Computed values

At the r2SCAN+rVV10 level, rocksalt CaO with 4 Ca replaced by Mg in a supercell of 16 formula units (one SQS supercell relaxed to zero stress, Cm symmetry) (remark: not checked against measurements) shows a mean bond distance around Ca of 2.351 Å, a d_min of Ca bonds of 2.294 Å, an effective CN of Ca atoms of 5.9, a largest deviation of Ca from its ideal lattice site of 0.07 Å, a mean bond distance around Mg of 2.221 Å and a d_min of Mg bonds of 2.154 Å.
At the HSE06 on r2SCAN geometries level, an O atom (bonded to 3 Ga; 3.07 Å from the defect) at an O vacancy with two H 4.0 and 5.8 Å away (charge +2; as one H on metal and a hydroxyl; the missing O was bonded to 3 Ga; the metals nearest to the vacant site are Ga at 2.1 Å, Ga at 2.2 Å, Ga at 2.6 Å, Ga at 2.8 Å and Ga at 3.0 Å) in amorphous In-Ga-O with In:Ga = 1:5 (remark: such values missed their lab check; a learned potential made the glass; includes a lasting rearrangement of the glass) shows a NQCC C_Q for ¹⁷O of 6.49 MHz.
At the HSE06 band edges on the r2SCAN+rVV10 line-up level, a shorted FeCAP made of (001)-oriented Pca21 Hf0.5Zr0.5O2 and (0001)-oriented, titanium-terminated TiB2 electrodes (8-cation-layer film, cation-ordered, TiB2 electrodes (AlB2 structure) strained to the film's lattice, monodomain, sharp interfaces, polarization referenced to the cubic fluorite phase) (remark: this method missed its lab check; a band edge is near the Fermi level in r2SCAN+rVV10, so carriers may spill into the film; electrons in the film probably pin an interface's barrier) shows an electron SBH at the interface on the head side of the polarization vector of 0.56 eV.
At the rev-vdW-DF2 level, SiH3SiH2 on F-precovered Rh(111) (9.9 F/nm²) (simulation cell of 1.01 nm² in the surface plane) shows a nearest-neighbour Si_ads–Rh_surf distance of 2.33 Å, a nearest-neighbour H_ads–Rh_surf distance of 1.65 Å, a max. Si-H bond length (adsorbate) of 1.83 Å and a d_Si–Si of the adsorbed species of 2.36 Å.
At the PBEsol on rescaled r2SCAN geometries level, a free-standing [100] nanowire (d = 0.42 nm) of ZrSi2 (zirconium disilicide) (space group No. 63) (modeled as a periodic ZrSi2 cell of 3 atoms) (remark: not checked against measurements) shows an energy ΔE above the bulk crystalline phase (T = 0 K) of 2.361 eV atom⁻¹ and an excess energy per unit nominal surface area at 0 K of 2.39 J m-2.
At the r2SCAN+rVV10 level, a C atom (bonded to 3 C) of intact adsorbed (1,3-cyclohexadiene)(methylcyclopentadienyl)iridium on bare Cu(111) (coverage 0.67 per nm²) (remark: partly dissociated, with a bond stretched by over 18%) shows a shortest C–C bond length of 1.39 Å, a longest C-C bond distance of 1.49 Å and a vertical offset Δz from the highest non-H atom of the pre-adsorption surface of 2.6 Å.
At the harmonic transition-state theory on rev-vdW-DF2 level, the reaction SiHCl3* → SiCl3* + H* on Si-terminated CoSi2(111) precovered with 3.4 acac per nm² (1.49 nm² cell, acac: acetylacetonate) (remark: this method missed its lab check on clean surfaces' barriers; the layer has a lower arrangement that the search missed; counts from the reactant's rearranged layer; the barrier may be too low, as DFT didn't follow the whole path; a lower path may have been missed; may be too fast, as any rise to the separated fragments isn't counted) shows a log₁₀ of the reaction probability per gas-surface collision at 300 °C, without blocking by the layer of -19.0.
According to HSE06 on r2SCAN geometries, an O atom (bonded to 2 Ga and 1 Zn; 1.67 Å from the defect) at interstitial H (charge +1; as a hydroxyl; nearest metals Zn at 2.3 Å, Ga at 2.3 Å, Zn at 2.8 Å, Ga at 2.9 Å and Ga at 3.0 Å) in amorphous multicomponent oxide with In, Ga and Zn cations in a mole ratio of 1:3:2 (remark: such values missed their lab check; a learned potential made the glass; includes a lasting rearrangement of the glass) has a NQCC C_Q for ¹⁷O of 4.05 MHz.
At the HISS level, a zinc dopant on a silicon site in 4H-silicon carbide (space group No. 186) (at the h site of Si, total magnetic moment 1 μ_B for q = -1 and 0 μ_B for q = -2) (remark: from an extrapolated curve; such barriers missed their lab check, and real ones can be far lower) shows a classical hole capture barrier at charge -2 from the configuration coordinate diagram of 0.93 eV.
At the r²SCAN level, near-interface oxygen vacancy in a-La2O3/a-HfO2 (interface 1, depth 0.5 Å into a-HfO2, CN(Hf) = 2, CN(La) = 2) (remark: one site in one model; the glass itself may hold the carrier; the same calculation in HSE06 missed its lab check) shows a thermodynamic transition level ε(+1/0) relative to the valence band maximum of amorphous La2O3 of 3.00 eV and a thermodynamic transition level ε(0/-1) relative to the valence band maximum of amorphous La2O3 of 3.50 eV.
According to rev-vdW-DF2//r2SCAN+rVV10, the etch step *RuCl + *Cl → RuCl2(g) (the Ru is an adatom, and takes Cl from the terrace) on RuAl(110) with a terrace Cl coverage of 1.0 nm⁻² (lateral cell area of 1.00 nm²) (remark: not checked against measurements; a higher saddle may lie on the way; a lower path may exist; its electronic state is in doubt; r2SCAN+rVV10's magnetism here may be an artefact; the open-shell product is less sure) has an overall barrier height with desorption, max(Ej − Ei) for state j after state i of 5.15 eV.
At the r²SCAN level, CdTe (cadmium telluride) (space group No. 216) (pure shear stress on the (001) plane in the [110] direction) shows a normal strain εn across the shear plane at γ = 21% of 3.6 %, a normal strain εn across the shear plane at γ = 24.5% of 4.6 %, a normal strain εn across the shear plane at γ = 28% of 5.7 %, a normal strain εn across the shear plane at γ = 31.5% of 6.9 %, a normal strain εn across the shear plane at γ = 33.7% of 7.7 % and a normal strain εn across the shear plane at γ = 35% of 8.1 %.
At the HISS level, an O vacancy decorated with 2 H atoms in the interfacial region of HfO2 on GaN(0001) (a-HfO2/GaN(0001) Ga-face, interface 1, 0.8 Å into the a-HfO2) (remark: one site in one model; one charge is only metastable; the passivant doesn't stay bonded at the defect; the same calculation in HSE06 missed its lab check) shows an Et − Ev (+2/+1), GaN of 5.24 eV.
According to PBEsol ΔSCF on r2SCAN+rVV10 geometries, a surface Cu atom (bonded to O, and to Cl of the adsorbate; 0.6 Å below the adsorbate-free surface's top heavy atom) beside reacted Si2Cl6 (split into Cl4Si2 (on Cu and O) and 2 × Cl (on Cu)) on clean Cu2O(111) surface (adsorbed at a surface density of 0.81 × 10¹⁴ per cm²) (remark: its lab check passed, but had no case like this; another termination may be more stable; the surface is metastable, as it has a lower form; other products may be lower; less sure for a transition metal in a compound) has a binding energy offset of the copper 2p3/2 photoemission peak from the substrate's own peak of 0.02 eV.
At the harmonic transition-state theory on rev-vdW-DF2 level, the surface reaction CH3CH(CH3)OH_ads → CH3C(CH3)OH_ads + H_ads on Ru(0001) with 2.9 × 10¹⁴ cm⁻² of preadsorbed PF3 (simulation cell of 1.02 nm² in the surface plane) (remark: this method missed its lab check on clean surfaces' barriers; may be too fast, as any rise to the separated fragments isn't counted) shows a log10(k1/s⁻¹), forward step, T = 200 °C of 4.9, a log10(k1/s⁻¹), forward step, T = 300 °C of 6.2 and a log10(k1/s⁻¹), forward step, T = 400 °C of 7.1.
At the HSE06 level, the calcium–lithium complex (Ca_Ga–Li_i) in wurtzite gallium nitride (charge +1, spin 1/2, about Cs symmetry, nucleus: Ga with 4 N at 1.93 to 1.95 Å, 3.27 Å from the atom with the most spin) shows a ⁶⁹Ga quadrupole coupling constant of -4.35 MHz, an EFG asymmetry parameter η of 0.81, a local spin population from Voronoi analysis of -0.003 electrons, a Ns↑ − Ns↓ in the atom's PAW sphere of -0.001 electrons and a site-projected net spin of p character (PAW sphere) of -0.001 electrons.